Computed values

1. BaRh2Ge2 (I4/mmm): r²SCAN ρ 7.58 g/cm3, E_hull (compound itself excluded from the hull) -104 meV/atom, E_coh 4.96 eV atom⁻¹, DOS at the Fermi level 0.22 per eV per atom
2. SrPbTi2O6 (strontium lead titanium oxide) (I4mm): r²SCAN ρ 6.56 g/cm3, E_hull (compound itself excluded from the hull) 8 meV/atom, E_coh 6.09 eV atom⁻¹
3. YZnGa (P-6m2): LDA ρ 6.63 g/cm3, DOS at the Fermi level 0.14 per eV per atom
4. K3RhGe (P4/nmm): r²SCAN ρ 2.22 g/cm3, E_hull (compound itself excluded from the hull) 16 meV/atom, E_coh 2.65 eV atom⁻¹, DOS at the Fermi level 0.42 per eV per atom